DFT results

Q: What does LDA give for O1 Sr1 (P63/mmc, hexagonal) (P63/mmc symmetry prior to optimization) (remark: doubtful: it includes the strain energy of another functional's geometry)?
A: The total energy with respect to the NaCl-type structure is 95.23 meV atom⁻¹.

Q: What does LDA give for Ba1 O1 (P63/mmc, hexagonal) (from an initial WZ structure)?
A: The total energy with respect to the NaCl-type structure is 46.84 meV atom⁻¹.

Q: What does LDA give for Sr1 Te1 (F-43m, cubic) (remark: doubtful: it includes the strain energy of another functional's geometry)?
A: The total energy with respect to the NaCl-type structure is 370.6 meV atom⁻¹.